When the point defect Na_Al in ordered AlSb0.125As0.875 [F-43m] (an ordered alloy, on the 16e site with 4 As neighbours at a mean 2.48 Å) is calculated with r²SCAN with HSE06 band edges + a polaron self-interaction correction (remark: may be too deep), the (-1/-2) double acceptor level above the valence band is 0.84 eV and the (-1/-2) double acceptor level below the conduction band is 0.82 eV. When the S_O–C_Si pair in α-quartz SiO2 (in its lowest form at each charge) is calculated with r²SCAN (remark: its two charges lie on unlike sites or axes; not checked against measurements), the (+1/0) donor level above the valence band is 1.23 eV, the linear pressure coefficient of ε(+1/0) − E_VBM is -35 meV/GPa and the d(EC − ET)/dp, +1/0 level is 128 meV/GPa. When the point defect P_Ga in GaP (net spin 0 μB at charge +2 and 1 μB at charge +1) is calculated with HISS (remark: this method missed its lab check), the (+2/+1) double donor level above the valence band is 1.30 eV and the (+2/+1) double donor level below the conduction band is 1.24 eV. When the V_Si–Se_Si pair in Si (in its lowest form at each charge) is calculated with r²SCAN (remark: the spin is unsure; one charge would lose its carrier to a band), the (0/-1) acceptor level above the valence band is 0.83 eV, the linear pressure coefficient of ε(0/-1) − E_VBM is -27 meV/GPa and the d(EC − ET)/dp, 0/-1 level is 9 meV/GPa.